Within r²SCAN, Ti3SiO8 (Pm) is found to have a calculated direct gap E_g,dir of 3.330 eV.